compound & case & theory & remark & log10 γ (reaction probability per gas-phase collision with the surface, no blocking by the layer, 300 °C) \\
\hline
reaction Ru(dmpd)2* → Ru(CH3C(CH)CHC(CH2)CH3)(dmpd)* + H* on Ru(0001) precovered with 5.0 O per nm² & 1.59 nm² cell, dmpd: 2,4-dimethylpentadienyl & harmonic transition-state theory on r2SCAN+rVV10//rev-vdW-DF2 & the same calculation in rev-vdW-DF2 missed its lab check on clean surfaces' barriers; any barrier to entering the layer is left out; may be too fast, as any rise to the separated fragments isn't counted & 0.0 \\
reaction Pt(CH2CHCH2)2* → Pt(CH2CHCH2)(CH2CHCH)* + H* on Si-terminated PtSi(011) (axes b < a < c) precovered with 3.8 CH3 per nm² & slab area 1.58 × 10⁻¹⁴ cm² per cell & harmonic transition-state theory on optB88-vdW//rev-vdW-DF2 & the same calculation in rev-vdW-DF2 missed its lab check on clean surfaces' barriers; the barrier may be too high, as the path starts above the reactants' lowest state; the layer rearranges into a higher form than its reference, and a lower one may exist; the barrier may be too low, as DFT didn't follow the whole path; may be too fast, as any rise to the separated fragments isn't counted & 0.0 \\